First-principles data

Within r2SCAN+rVV10, the (221) surface of ZrOS (P213) is found to have an E_surf of 1.16 J/m^2.

Within r²SCAN, CdIrF6 (R-3) is found to have a ρ of 6.22 g/cc, an energy above the convex hull of competing phases of -35 meV per atom and an E_coh of 3.66 eV atom⁻¹.

Within r²SCAN, PuIn5 (Cmmm) is found to have an Ep,mid/Ep,max of the three principal plasma energies of 0.98, a solar absorptance of a flat surface of 26 %, a visible light transmission (VLT) at 200 nm film thickness of 0.00 %, a −ε′/ε″ (555 nm) of 0.75, a reflectance at 555 nm of 74 % and a 555 nm reflectivity contrast between light polarizations of 1 points.

Within an index that was given by hand, double perovskite Ca2FeOsO6 (P21/c) (gap: HSE06) (remark: with an index that was given by hand) is found to have a mask's best-focus shift between two pitches of 19.1 nm, a thickness for OD 3 at 193 nm of 108 nm, a contrast of the reticle's dense line/space pattern of 100 % and a 193 nm refractive index (RI) of the film of 4.20.

CaWO4 (I41/a) was studied in r2SCAN+U, where its BTE-calculated LTC along the a axis at 300 K using r2SCAN+U equals 2.88 W m-1 K-1, its r2SCAN+U phonon thermal conductivity in the b direction at 300 K from the Boltzmann transport equation equals 2.88 W m-1 K-1, its κL along c at 300 K (r2SCAN+U, phonon BTE) equals 2.56 W m-1 K-1, its maximum directional κL at 300 K from the r2SCAN+U phonon Boltzmann transport equation equals 2.88 W m-1 K-1, its Λ50 (r2SCAN+U phonon BTE, 300 K) equals 10.4 nm and its orientation-averaged κph at 300 K with all elements monoisotopic (Boltzmann transport, r2SCAN with a Hubbard U correction) equals 2.78 W m-1 K-1. In the lab, it shows a thermal conductivity of 4.6 W/(m K) (single crystal).

Within r2SCAN with independent particles and HSE06's gap, where absorption reaches 1 per μm, Li2MgGeTe4 (I-42m) (remark: by direct transitions alone, 0.30 eV above the indirect gap) is found to have an absorption onset (α = 1 μm⁻¹) of 1.98 eV.

MnAl2Si (P63/mmc) was studied in r²SCAN, where its theoretical band-gap energy equals 0.00 eV.

ZnBe3Te4 (I-42m) was studied in r²SCAN, where its enthalpy of formation equals -0.48 eV atom⁻¹.